Calculated properties

* slab of Pca2_1 Hf0.5Zr0.5O2(111) in contact on both sides with the (111) surface of short-circuited platinum electrodes, 6 cation planes thick, ordered alloy, fcc Pt strained to fit the film, abrupt single-domain model, polarization counted from cubic fluorite, with Ta in place of all the outermost cations and 1/2 O added for each outermost cation at its top interface, polarized away from the top interface: PBEsol with a finer k-mesh on r²SCAN+rVV10 geometries (remark: the same calculation in HSE06 missed its lab check; an electrode reconstructed) electron barrier (interface that the polarization points away from) 1.58 eV, electron barrier (interface that the polarization points toward) 2.06 eV, hole barrier (interface that the polarization points away from) 2.40 eV, hole barrier (interface that the polarization points toward) 1.92 eV
* MFM capacitor at 0 V (ferroelectric: Pca21 Hf0.5Zr0.5O2 (001), both electrodes: Si-terminated CoSi2 (001)), 8 cation planes thick, ordered alloy, fluorite-type CoSi2 strained to fit the film, abrupt single-domain model, polarization counted from cubic fluorite, with 1/2 N added for each outermost cation at its top interface, polarized away from the top interface: LDA on r²SCAN+rVV10 geometries (remark: the same calculation in HSE06 missed its lab check; the electrode is strained by up to 5.1%) electron barrier (interface that the polarization points away from) 0.95 eV, electron barrier (interface that the polarization points toward) 1.23 eV, hole barrier (interface that the polarization points away from) 3.01 eV, hole barrier (interface that the polarization points toward) 2.72 eV
* short-circuited capacitor of (001)-oriented monoclinic ZrO2 (space group P21/c) with (110)-oriented rhodium electrodes, 8 cation planes thick, clamped to the polar phase's lattice, twofold axis a along the polar phase's long axis, fcc Rh strained to fit the film, abrupt single-domain model: LDA on r²SCAN+rVV10 geometries (remark: the same calculation in HSE06 missed its lab check) electron barrier (mean of both interfaces) 1.12 eV, hole barrier (mean of both interfaces) 2.49 eV
* (001)-oriented polar orthorhombic Hf0.5Zr0.5O2 (space group Pca2_1) between short-circuited oxygen-terminated IrO2(100) electrodes, 8 cation planes thick, ordered alloy, rutile IrO2 strained to fit the film, abrupt single-domain model, polarization counted from cubic fluorite, with 1/2 O added for each outermost cation at its top interface, polarized toward the top interface: r²SCAN+rVV10 (remark: the same calculation in HSE06 missed its lab check; an electrode reconstructed) electron barrier (interface that the polarization points away from) 3.73 eV, electron barrier (interface that the polarization points toward) 4.45 eV, hole barrier (interface that the polarization points away from) 0.92 eV, hole barrier (interface that the polarization points toward) 0.21 eV
* MFM capacitor at 0 V (ferroelectric: Pca21 ZrO2 (001), both electrodes: Co-terminated CoSi2 (001)), 8 cation planes thick, fluorite-type CoSi2 strained to fit the film, abrupt single-domain model, polarization counted from cubic fluorite: PBEsol with a finer k-mesh on r²SCAN+rVV10 geometries (remark: the same calculation in HSE06 missed its lab check) electron barrier (interface that the polarization points away from) 1.11 eV, electron barrier (interface that the polarization points toward) 2.52 eV, hole barrier (interface that the polarization points toward) 1.35 eV
* tetragonal P4mm PbZr0.5Ti0.5O3(001) slab between two Co-terminated CoAl(001) contacts held at the same potential, 17 cation planes thick, ending in PbO, ordered alloy, CsCl-type CoAl strained to fit the film, abrupt single-domain model: RPBE on r²SCAN+rVV10 geometries (remark: the same calculation in HSE06 missed its lab check; sensitive to spin) electron barrier (interface that the polarization points away from) 1.09 eV, electron barrier (interface that the polarization points toward) 0.33 eV, hole barrier (interface that the polarization points away from) 1.40 eV, hole barrier (interface that the polarization points toward) 2.16 eV
* (001)-oriented polar orthorhombic Hf0.5Zr0.5O2 (space group Pca2_1) between short-circuited titanium-terminated TiN(111) electrodes, 8 cation planes thick, ordered alloy, rock-salt TiN strained to fit the film, abrupt single-domain model, polarization counted from cubic fluorite, with 1/2 H added for each outermost cation at its top interface, polarized toward the top interface: TASK on r²SCAN+rVV10 geometries (remark: the same calculation in HSE06 missed its lab check) electron barrier (interface that the polarization points away from) 1.24 eV, electron barrier (interface that the polarization points toward) 1.74 eV, hole barrier (interface that the polarization points away from) 4.11 eV, hole barrier (interface that the polarization points toward) 3.61 eV
* (001)-oriented polar orthorhombic Hf0.5Zr0.5O2 (space group Pca2_1) between short-circuited tantalum-terminated TaN(111) electrodes, 8 cation planes thick, ordered alloy, rock-salt TaN strained to fit the film, abrupt single-domain model, polarization counted from cubic fluorite, with 1/2 O removed for each outermost cation at its top interface, polarized toward the top interface: RPBE on r²SCAN+rVV10 geometries (remark: the same calculation in HSE06 missed its lab check; an electrode reconstructed) electron barrier (interface that the polarization points away from) 0.84 eV, electron barrier (interface that the polarization points toward) 0.50 eV, hole barrier (interface that the polarization points away from) 3.31 eV, hole barrier (interface that the polarization points toward) 3.65 eV